| Compound | Case | Theory | Remark | Average formation energy per adsorbate at a coverage of 0.9 nm⁻², relative to gas-phase SiH<sub>4</sub> and H<sub>2</sub> [eV] | Average formation energy per adsorbate at a coverage of 3.5 nm⁻², relative to gas-phase SiH<sub>4</sub> and H<sub>2</sub> [eV] | Average formation energy per adsorbate at a coverage of 6.9 nm⁻², relative to gas-phase SiH<sub>4</sub> and H<sub>2</sub> [eV] | Average formation energy per adsorbate at a coverage of 13.9 nm⁻², relative to gas-phase SiH<sub>4</sub> and H<sub>2</sub> [eV] |
|---|---|---|---|---|---|---|---|
| adlayer of atomic Si on Ni/Si-terminated NiSi(010) (axes b < a < c) | lateral cell area: 1.16 nm² | optB88-vdW//rev-vdW-DF2 | not checked against measurements | -0.34 | -0.35 | -0.36 | -0.25 |